DFT results

crystal, space group, system, functional, remark, result
La2W2O9, P-1, "F on O's site, site 2i at 0.23 0.82 0.09", r2SCAN with HSE06 band edges, further charges may be stable, number of unpaired electrons per defect of charge +1 0.00; number of unpaired electrons per defect of charge 0 1
Au2V3, "I4/mmm, No. 139", dilute Al solute, r2SCAN meta-GGA, it replaces V; with a chemical potential of -0.09 eV for the replaced atom, dissolution energy from the elemental solute -0.67 eV
Pt2PdY, "P4/mmm, No. 123", "(1 0 0) slab, outermost layer PdPt, subsurface YPt", r2SCAN meta-GGA, -, E_vac − EF 4.99 eV
Cr2La2Si2C, "I4/mmm, No. 139", -, r2SCAN+rVV10, -, magnetic moment per atom 0.30 μB/atom
In2BaP2, "P2_1/m, No. 11", "(1 0 -1) slab, outermost layer In, subsurface 2 P, from the bulk band edges", r2SCAN+rVV10, -, electron affinity 3.01 eV
SnZn2SiN4, "Pmn2_1, No. 31", substitutional Pr impurity at the Zn site, HSE06 hybrid DFT, 4f levels left out, (+1/0) donor level above the valence band 2.52 eV; (+1/0) donor level below the conduction band 0.03 eV
monoclinic HfO2, P21/c, S on O's site next to a vacancy of Hf, r2SCAN meta-GGA, the host may rearrange around S_O–v_Hf(+4); S_O–v_Hf can rearrange into a lower defect; the host may rearrange around v_Hf(0), association energy for (S_O-V_Hf)•••• from S_O•••• + V_Hf× (positive = bound) 8.71 eV
X1 phase Y2SiO5, -, O interstitial, r2SCAN with HSE06 band edges, further charges may be stable, zero-phonon line (ZPL) for electron capture at q = 0 3.60 eV; Franck-Condon shift dFC for capture of an electron by a center of charge 0 3.78 eV